First-principles data

- BiSn8Be8As12P3 [C2, No. 5]: r²SCANh computed bandgap 1.17 eV
- CdZrAs2O8 [I-4m2, No. 119]: r²SCAN+rVV10 computed bandgap 3.99 eV
- TlCl [Cmcm]: HSE06 hybrid DFT computed bandgap 3.05 eV; vs experiment: TlCl (CsCl structure, Pm-3m): band gap = 3.25 eV (4.2 K, indirect, X6+ to R6-)
- HoRa2AsO6 [Fm-3m, No. 225]: r2SCAN meta-GGA (remark: 4f levels left out) computed bandgap 3.74 eV
- Ti8O13 [R-3, No. 148]: r²SCAN+U computed bandgap 1.05 eV
- AlI3Cl6 [C2/c]: r2SCAN meta-GGA computed bandgap 1.94 eV
- Mg4Te3Se [Pmn21, No. 31]: DD-r²SCANH with spin-orbit coupling computed bandgap 3.89 eV
- CaKI3 [Cmcm, No. 63]: HSE06 hybrid DFT computed bandgap 4.68 eV
- Sr2Ge [Fm-3m, No. 225]: r2SCAN meta-GGA computed bandgap 0.56 eV
- UPr3O7 [Cmcm, No. 63]: HSE06 hybrid DFT (remark: 4f levels left out) computed bandgap 3.63 eV
- Si8Se7S [P-1, No. 2]: r²SCAN+D4 computed bandgap 0.31 eV
- Cu2AgSbS4 [I-42m, No. 121]: HSE06 hybrid DFT computed bandgap 0.70 eV
- 3R-Lu2CCl2: HSE06 hybrid DFT computed bandgap 1.70 eV
- Mg2SeS [R3m, No. 160]: HSE06 hybrid DFT computed bandgap 3.77 eV
- CdInPS [Pmn21]: r²SCAN+rVV10 computed bandgap 1.13 eV
- Zn3Sb2 [P42/nmc, No. 137]: r²SCAN+rVV10 computed bandgap 0.00 eV